DFT-r2SCAN run on Ag₂Au₃In₂ in C2/m finished: interband ε2 (3 eV) = 4.9, interband ε2 (5 eV) = 4.0
DFT-r2SCAN run on ZrTi₂GaC in P4/mmm finished: interband ε2 (3 eV) = 18, interband ε2 (5 eV) = 12
DFT-r2SCAN run on PdAl₇ in Cmcm finished: interband ε2 (3 eV) = 9.0, interband ε2 (5 eV) = 3.4
DFT-r2SCAN run on LaRhZnGe₂ in I-4m2 finished: interband ε2 (0.5 eV) = 44, interband ε2 (0.75 eV) = 35, interband ε2 (1 eV) = 30, interband ε2 (1.25 eV) = 17, interband ε2 (1.5 eV) = 22, interband ε2 (2 eV) = 18